Simulation summary

At the hybrid DFT (HSE06) level, RhVO4 (Cm) shows a computed energy band gap of 1.09 eV.
According to hybrid DFT (HSE06), ordered Hf0.5Zr0.5Br2 (P2_1/m, #11) has a computed energy band gap of 0.97 eV.
At the evGW0 level, K4Te2(CO3) (P-6m2) shows a computed energy band gap of 3.66 eV.
At the DFT (r2SCAN) level, AuLi3Na2S3 (Aem2, #39) shows a computed energy band gap of 2.63 eV.
According to DFT-PBEsol, V4NiS8 (C2/m, #12) has a computed energy band gap of 0.00 eV.
According to DFT (r2SCAN), ullmannite-type NiSbSe has a computed energy band gap of 0.00 eV.
At the hybrid DFT (HSE06) level, ScLiRb2F6 (Fm-3m, #225) shows a computed energy band gap of 9.42 eV.
At the hybrid DFT (HSE06) level, BaTbCuO5B (P4bm, #100) (remark: 4f levels left out) shows a computed energy band gap of 2.92 eV.
According to hybrid DFT (HSE06), alpha-PbCsI3 has a computed energy band gap of 1.80 eV.
According to r2SCAN+U+rVV10, CrNiKF6 (P-31c, #163) has a computed energy band gap of 4.15 eV.
According to DFT (r2SCAN), PdNi3Cs4O8 (Amm2, #38) has a computed energy band gap of 0.40 eV.
At the hybrid DFT (HSE06) level, NaLi3Cu2N2 (Pmm2) shows a computed energy band gap of 0.49 eV.
At the hybrid DFT (HSE06) level, CsLiHfF6 (P312) shows a computed energy band gap of 9.07 eV.
According to r2SCAN+U, NaYVO4 (P4/nmm) has a computed energy band gap of 1.24 eV.
At the hybrid DFT (HSE06) level, MnCoBi2O6 (R3, #146) shows a computed energy band gap of 2.10 eV.
According to hybrid DFT (HSE06), GaBi3O6 (R3, #146) has a computed energy band gap of 3.01 eV.
At the hybrid DFT (HSE06) level, CsGeF3 (R3m) shows a computed energy band gap of 4.90 eV.
According to hybrid DFT (HSE06), NaLi5C3O9 (P3_1, #144) has a computed energy band gap of 6.67 eV.
According to DFT-PBE, GaRe2 (I4/mmm, #139) has a computed energy band gap of 0.00 eV.
According to hybrid DFT (HSE06), orthorhombic Sr2Si has a computed energy band gap of 0.79 eV.
According to HSE06+D3, PbNaIF2 (Cmcm, #63) has a computed energy band gap of 3.80 eV.
At the DFT (r2SCAN) level, RhLi2Sb (F-43m, #216) shows a computed energy band gap of 0.00 eV.
According to DFT (r2SCAN), WTi3B6 (Amm2, #38) has a computed energy band gap of 0.00 eV.
According to hybrid DFT (HSE06), Pd(OH)2 (C2) has a computed energy band gap of 3.41 eV.
At the DD-r2SCANH level, Mg3B2N4 (Ibam, #72) shows a computed energy band gap of 5.26 eV.
According to DFT (r2SCAN), GdMn2GeSi (I4mm) has a computed energy band gap of 0.00 eV.
According to DFT (r2SCAN), TiAuIn (P-62m) has a computed energy band gap of 0.00 eV.
According to DFT (r2SCAN), AlU3O12H6 (R-3, #148) has a computed energy band gap of 1.61 eV.
At the hybrid DFT (HSE06) level, AgCaF4 (I4/mcm, #140) shows a computed energy band gap of 3.20 eV.
At the hybrid DFT (HSE06) level, Be5BCN3 (P-6m2) shows a computed energy band gap of 2.46 eV.
According to DFT (r2SCAN), FeMnC (P2/m, #10) has a computed energy band gap of 0.00 eV.
According to HSEsol, ordered K1.5Na0.5S (P2_1/m, #11) has a computed energy band gap of 3.45 eV.